{"compound": "Li3SrMnN3", "space_group": "R-3", "system": "600 K", "method": "DFT (r2SCAN)", "lattice thermal conductivity (κl) along [100] [W/(m K)]": 2.5, "LTC along the b-axis [W/(m K)]": 2.5, "lattice thermal conductivity κl in the c direction [W/(m K)]": 1.9}
{"compound": "Bi2Al4O9", "space_group": "Pbam", "system": "600 K", "method": "DFT (r2SCAN)", "phonon thermal conductivity [W/(m K)]": 4.3, "lattice thermal conductivity without isotope scattering [W/(m K)]": 4.3, "lattice thermal conductivity at a grain size of 100 nm [W/(m K)]": 3.2, "lattice thermal diffusivity [mm²/s]": 1.4, "volumetric heat capacity at constant volume [MJ/(m³ K)]": 3.13, "anharmonic phonon line width in % of frequency (heat-capacity-weighted average)": 2.9}
{"compound": "Cs2CoFeS4", "space_group": "Fddd", "system": "at 300 K", "method": "r2SCAN+rVV10", "remark": "These force constants put the top of the spectrum at 387 cm⁻¹, where frozen waves give 444, so the fit is doubtful", "lattice thermal conductivity (κl) along [100] [W/(m K)]": 2.7, "LTC along the b-axis [W/(m K)]": 0.81, "lattice thermal conductivity κl in the c direction [W/(m K)]": 0.41}
{"compound": "GeSb2Se4", "space_group": "R3m", "system": "at 300 K", "method": "r2SCAN+rVV10", "phonon thermal conductivity [W/(m K)]": 1.3, "lattice thermal conductivity without isotope scattering [W/(m K)]": 1.3, "lattice thermal conductivity at a grain size of 100 nm [W/(m K)]": 1.2, "lattice thermal diffusivity [mm²/s]": 0.87, "volumetric heat capacity at constant volume [MJ/(m³ K)]": 1.55, "anharmonic phonon line width in % of frequency (heat-capacity-weighted average)": 5.5}
{"compound": "SrGeRuO5", "space_group": "C2/c", "system": "300 K", "method": "DFT (r2SCAN)", "lattice thermal conductivity (κl) along [100] [W/(m K)]": 5.8, "LTC along the b-axis [W/(m K)]": 4.7, "lattice thermal conductivity κl in the c direction [W/(m K)]": 4.9}
{"compound": "NiGeSe3", "space_group": "C2/m", "system": "600 K", "method": "r2SCAN+rVV10", "phonon thermal conductivity [W/(m K)]": 3.4, "lattice thermal conductivity without isotope scattering [W/(m K)]": 3.4, "lattice thermal conductivity at a grain size of 100 nm [W/(m K)]": 2.8, "lattice thermal diffusivity [mm²/s]": 1.9, "volumetric heat capacity at constant volume [MJ/(m³ K)]": 1.75, "anharmonic phonon line width in % of frequency (heat-capacity-weighted average)": 2.5}
{"compound": "AgSiF6", "space_group": "P-1", "system": "at 300 K", "method": "DFT (r2SCAN)", "lattice thermal conductivity (κl) along [100] [W/(m K)]": 3.8, "LTC along the b-axis [W/(m K)]": 2.6, "lattice thermal conductivity κl in the c direction [W/(m K)]": 4.3}
{"compound": "GaCrMoO6", "space_group": "P42nm", "system": "300 K", "method": "r2SCAN+U", "phonon thermal conductivity [W/(m K)]": 8.7, "lattice thermal conductivity without isotope scattering [W/(m K)]": 8.8, "lattice thermal conductivity at a grain size of 100 nm [W/(m K)]": 5.8, "lattice thermal diffusivity [mm²/s]": 2.9, "volumetric heat capacity at constant volume [MJ/(m³ K)]": 2.94, "anharmonic phonon line width in % of frequency (heat-capacity-weighted average)": 2.3}
{"compound": "Ca3TeO6", "space_group": "R-3", "system": "300 K", "method": "DFT (r2SCAN)", "phonon thermal conductivity [W/(m K)]": 3.4, "lattice thermal conductivity without isotope scattering [W/(m K)]": 3.4, "lattice thermal conductivity at a grain size of 100 nm [W/(m K)]": 2.6, "lattice thermal diffusivity [mm²/s]": 1.4, "volumetric heat capacity at constant volume [MJ/(m³ K)]": 2.43, "anharmonic phonon line width in % of frequency (heat-capacity-weighted average)": 4.2}
{"compound": "Mg3HgS4", "space_group": "Pmn21", "system": "at 300 K", "method": "DFT (r2SCAN)", "phonon thermal conductivity [W/(m K)]": 4.1, "lattice thermal conductivity without isotope scattering [W/(m K)]": 4.2, "lattice thermal conductivity at a grain size of 100 nm [W/(m K)]": 2.4, "lattice thermal diffusivity [mm²/s]": 2.6, "volumetric heat capacity at constant volume [MJ/(m³ K)]": 1.58, "anharmonic phonon line width in % of frequency (heat-capacity-weighted average)": 1.8}
{"compound": "PdSeO3", "space_group": "P21/m", "system": "300 K", "method": "r2SCAN+rVV10", "phonon thermal conductivity [W/(m K)]": 8.5, "lattice thermal conductivity without isotope scattering [W/(m K)]": 8.7, "lattice thermal conductivity at a grain size of 100 nm [W/(m K)]": 5.8, "lattice thermal diffusivity [mm²/s]": 4.1, "volumetric heat capacity at constant volume [MJ/(m³ K)]": 2.07, "anharmonic phonon line width in % of frequency (heat-capacity-weighted average)": 0.90}
{"compound": "KPrSiS4", "space_group": "P21", "system": "600 K", "method": "r2SCAN+rVV10", "phonon thermal conductivity [W/(m K)]": 0.56, "lattice thermal conductivity without isotope scattering [W/(m K)]": 0.56, "lattice thermal conductivity at a grain size of 100 nm [W/(m K)]": 0.51, "lattice thermal diffusivity [mm²/s]": 0.35, "volumetric heat capacity at constant volume [MJ/(m³ K)]": 1.59, "anharmonic phonon line width in % of frequency (heat-capacity-weighted average)": 7.3}
{"compound": "LiTiO(PO4)", "space_group": "Pnma", "system": "at 300 K", "method": "DFT (r2SCAN)", "lattice thermal conductivity (κl) along [100] [W/(m K)]": 2.9, "LTC along the b-axis [W/(m K)]": 4.0, "lattice thermal conductivity κl in the c direction [W/(m K)]": 2.9}
{"compound": "GaAlN2", "space_group": "I-42d", "system": "600 K", "method": "DFT (r2SCAN)", "lattice thermal conductivity (κl) along [100] [W/(m K)]": 39, "LTC along the b-axis [W/(m K)]": 39, "lattice thermal conductivity κl in the c direction [W/(m K)]": 41}
{"compound": "marcasite FeS2", "system": "600 K", "method": "DFT (r2SCAN)", "lattice thermal conductivity (κl) along [100] [W/(m K)]": 22, "LTC along the b-axis [W/(m K)]": 24, "lattice thermal conductivity κl in the c direction [W/(m K)]": 34}
{"compound": "SrTiGe2O7", "space_group": "C2", "system": "600 K", "method": "DFT (r2SCAN)", "lattice thermal conductivity (κl) along [100] [W/(m K)]": 2.2, "LTC along the b-axis [W/(m K)]": 1.7, "lattice thermal conductivity κl in the c direction [W/(m K)]": 2.3}